Calculated properties

According to r2SCAN, Cs2YbFe(CN)6 (Fm-3m) has a bulk/shear modulus ratio of 2.84, a speed of longitudinal sound waves of 4.57 km/s, a transverse elastic wave velocity vt of 2.24 km/s, a mean sound velocity vm of 2.51 km/s, a characteristic Debye temperature Θ of 276 K and a minimal lattice thermal conductivity (k_min) of 0.69 W/m·K. According to r2SCAN, La4MgSi3O13 (P6_3) has a bulk/shear modulus ratio of 2.36, a speed of longitudinal sound waves of 6.14 km/s, a transverse elastic wave velocity vt of 3.20 km/s, a mean sound velocity vm of 3.58 km/s, a characteristic Debye temperature Θ of 451 K and a minimal lattice thermal conductivity (k_min) of 1.3 W/m·K. At the r2SCAN+rVV10 level, ordered Hg0.125Cd0.875Te (F-43m) shows a bulk/shear modulus ratio of 3.16, a speed of longitudinal sound waves of 3.18 km/s, a transverse elastic wave velocity vt of 1.50 km/s, a mean sound velocity vm of 1.69 km/s, a characteristic Debye temperature Θ of 154 K and a minimal lattice thermal conductivity (k_min) of 0.32 W/m·K. According to r2SCAN+rVV10, InGa2Cl7 (Pna2_1) has a bulk/shear modulus ratio of 2.13, a speed of longitudinal sound waves of 2.70 km/s, a transverse elastic wave velocity vt of 1.45 km/s, a mean sound velocity vm of 1.62 km/s, a characteristic Debye temperature Θ of 160 K and a minimal lattice thermal conductivity (k_min) of 0.34 W/m·K. At the r2SCAN+U level, Ti2TaO6 (P4_2nm) shows a bulk/shear modulus ratio of 2.15, a speed of longitudinal sound waves of 7.73 km/s, a transverse elastic wave velocity vt of 4.14 km/s, a mean sound velocity vm of 4.63 km/s, a characteristic Debye temperature Θ of 618 K and a minimal lattice thermal conductivity (k_min) of 1.8 W/m·K. According to r2SCAN, ScAu2Zn2Ga2 (R-3m) (remark: metallic, and in good metals electrons carry most of the heat) has a bulk/shear modulus ratio of 3.42, a speed of longitudinal sound waves of 3.88 km/s, a transverse elastic wave velocity vt of 1.78 km/s, a mean sound velocity vm of 2.01 km/s, a characteristic Debye temperature Θ of 231 K and a minimal lattice thermal conductivity (k_min) of 0.62 W/m·K. At the r2SCAN level, Ni2SiAs (Pbca) (remark: metallic, and in good metals electrons carry most of the heat) shows a bulk/shear modulus ratio of 2.36, a speed of longitudinal sound waves of 5.94 km/s, a transverse elastic wave velocity vt of 3.09 km/s, a mean sound velocity vm of 3.46 km/s, a characteristic Debye temperature Θ of 436 K and a minimal lattice thermal conductivity (k_min) of 1.2 W/m·K. According to r2SCAN+rVV10, C11H6AgNO4 (P-1) has a bulk/shear modulus ratio of 2.61, a speed of longitudinal sound waves of 3.72 km/s, a transverse elastic wave velocity vt of 1.87 km/s, a mean sound velocity vm of 2.10 km/s, a characteristic Debye temperature Θ of 292 K and a minimal lattice thermal conductivity (k_min) of 0.91 W/m·K.